First-principles data

r2SCAN predicts that VPt12In3 intermetallic (P4/mmm) has a states at the Fermi level per eV per atom of its element (V 3d) of 1.10, a states at the Fermi level per eV per atom of its element (Pt 5d) of 0.78, a states at the Fermi level per eV per atom of its element (In 5s) of 0.086 and a states at the Fermi level per eV per atom of its element (In 5p) of 0.083.
r2SCAN predicts that ThGaAl intermetallic (P-6m2) has a states at the Fermi level per eV per atom of its element (Th 6d) of 0.24, a states at the Fermi level per eV per atom of its element (Th 5f) of 0.13, a states at the Fermi level per eV per atom of its element (Ga 4s) of 0.015, a states at the Fermi level per eV per atom of its element (Ga 4p) of 0.051 and a states at the Fermi level per eV per atom of its element (Al 3p) of 0.074.
r2SCAN predicts that InGa (Pmmn) has a states at the Fermi level per eV per atom of its element (In 5s) of 0.13, a states at the Fermi level per eV per atom of its element (In 5p) of 0.24, a states at the Fermi level per eV per atom of its element (Ga 4s) of 0.097 and a states at the Fermi level per eV per atom of its element (Ga 4p) of 0.30.
r2SCAN predicts that Pt2InAl intermetallic (Pmmm) has a states at the Fermi level per eV per atom of its element (Pt 5d) of 0.20, a states at the Fermi level per eV per atom of its element (In 5s) of 0.057, a states at the Fermi level per eV per atom of its element (In 5p) of 0.24 and a states at the Fermi level per eV per atom of its element (Al 3p) of 0.16.
r2SCAN gives Sc4ZrPd (P4/mmm) a states at the Fermi level per eV per atom of its element (Sc 3d) of 0.78, a states at the Fermi level per eV per atom of its element (Zr 4d) of 1.29 and a states at the Fermi level per eV per atom of its element (Pd 4d) of 0.15.
r2SCAN predicts that HfGa2Al intermetallic (I4/mmm) has a states at the Fermi level per eV per atom of its element (Hf 5d) of 0.61, a states at the Fermi level per eV per atom of its element (Ga 4s) of 0.012, a states at the Fermi level per eV per atom of its element (Ga 4p) of 0.13 and a states at the Fermi level per eV per atom of its element (Al 3p) of 0.089.
r2SCAN predicts that Y2Pt4InGa3 (P-4m2) has a states at the Fermi level per eV per atom of its element (Y 4d) of 0.73, a states at the Fermi level per eV per atom of its element (Pt 5d) of 0.23, a states at the Fermi level per eV per atom of its element (In 5s) of 0.054, a states at the Fermi level per eV per atom of its element (In 5p) of 0.59, a states at the Fermi level per eV per atom of its element (Ga 4s) of 0.043 and a states at the Fermi level per eV per atom of its element (Ga 4p) of 0.45.
r2SCAN gives calcium rhodium germanide (CaRhGe2) (Immm) a states at the Fermi level per eV per atom of its element (Ca 3d) of 0.36, a states at the Fermi level per eV per atom of its element (Rh 4d) of 0.49, a states at the Fermi level per eV per atom of its element (Ge 4s) of 0.041 and a states at the Fermi level per eV per atom of its element (Ge 4p) of 0.48.
r2SCAN gives Cu4Ge2Sc3Si2 (Immm) a states at the Fermi level per eV per atom of its element (Sc 3d) of 0.32, a states at the Fermi level per eV per atom of its element (Cu 3d) of 0.069, a states at the Fermi level per eV per atom of its element (Ge 4s) of 0.004, a states at the Fermi level per eV per atom of its element (Ge 4p) of 0.074 and a states at the Fermi level per eV per atom of its element (Si 3p) of 0.20.
r2SCAN gives Sr5RhAg2 intermetallic (C2/c) a states at the Fermi level per eV per atom of its element (Sr 4d) of 0.56, a states at the Fermi level per eV per atom of its element (Rh 4d) of 0.19 and a states at the Fermi level per eV per atom of its element (Ag 4d) of 0.018.
r2SCAN predicts that Ba2AgZn3 intermetallic (Cm) has a states at the Fermi level per eV per atom of its element (Ba 5d) of 1.19, a states at the Fermi level per eV per atom of its element (Ag 4d) of 0.040 and a states at the Fermi level per eV per atom of its element (Zn 3d) of 0.007.
r2SCAN gives barium rhodium bismuth antimonide (BaRh2BiSb) (P21/m) a states at the Fermi level per eV per atom of its element (Ba 5d) of 0.42, a states at the Fermi level per eV per atom of its element (Rh 4d) of 0.69, a states at the Fermi level per eV per atom of its element (Bi 6s) of 0.039, a states at the Fermi level per eV per atom of its element (Bi 6p) of 0.42, a states at the Fermi level per eV per atom of its element (Sb 5s) of 0.041 and a states at the Fermi level per eV per atom of its element (Sb 5p) of 0.49.
r2SCAN gives cobalt aluminum boride (Co10AlB3) (Fm-3m) a states at the Fermi level per eV per atom of its element (Co 3d) of 1.15, a states at the Fermi level per eV per atom of its element (Al 3p) of 0.24 and a states at the Fermi level per eV per atom of its element (B 2p) of 0.17.
r2SCAN predicts that P2Sb2Ti3Zr (P3m1) has a states at the Fermi level per eV per atom of its element (Zr 4d) of 0.45, a states at the Fermi level per eV per atom of its element (Ti 3d) of 0.61, a states at the Fermi level per eV per atom of its element (Sb 5s) of 0.007, a states at the Fermi level per eV per atom of its element (Sb 5p) of 0.049 and a states at the Fermi level per eV per atom of its element (P 3p) of 0.024.
r2SCAN predicts that scandium palladium germanide (Sc2PdGe2) (P4/mbm) has a states at the Fermi level per eV per atom of its element (Sc 3d) of 0.85, a states at the Fermi level per eV per atom of its element (Pd 4d) of 0.37, a states at the Fermi level per eV per atom of its element (Ge 4s) of 0.043 and a states at the Fermi level per eV per atom of its element (Ge 4p) of 0.25.
r2SCAN predicts that Ni15Al4Si (P4/mmm) has a states at the Fermi level per eV per atom of its element (Ni 3d) of 0.65, a states at the Fermi level per eV per atom of its element (Al 3p) of 0.14 and a states at the Fermi level per eV per atom of its element (Si 3p) of 0.17.